DFT results

formula & symmetry & system & functional & minimum optical phonon frequency ω$_{min}$ at the Γ point (imaginary modes negative) [1/cm] \\
\hline
Ba$_2$AsH & P4/nmm & - & vdW-DF3-opt2 & 38.21 \\
RhCoNi$_2$Cu$_2$ & Cm & - & MACE-MPA-0 (machine-learned potential) & 112.3 \\
Pt$_3$RuNi$_4$ & Pmm2 & - & MACE-MPA-0 (machine-learned potential) & 51.86 \\
Ca$_2$Sc$_3$GaB$_4$O$_{14}$ & R3 & - & SevenNet-0 (machine-learned potential) & 27.42 \\
Nb$_4$Ag$_3$ & P6/mmm & - & PET-MAD-S 1.6 (machine-learned potential) & 38.15 \\
BaPd$_4$O$_8$ & R-3m & - & SevenNet-l3i5 (machine-learned potential) & 60.34 \\
HfPd$_4$Zn & F-43m & - & PET-OMat-S (machine-learned potential) & -86.95 \\
C$_{14}$H$_{10}$N$_2$ & P2$_1$/c & - & rVV10 & 53.14 \\
alpha-As & - & +2% uniaxial strain along [1-100] & vdW-DF3-opt2 & 157.0 \\
CaSrSc$_4$O$_8$ & P-31m & - & MACE-MPA-0 (machine-learned potential) & -149.3 \\
In$_4$AlPSb$_4$ & R3m & - & GGA-PBEsol & 25.70 \\
MgZn$_7$S$_8$ & I-42m & - & PET-OMat-S+D3(BJ) (machine-learned potential) & 72.26 \\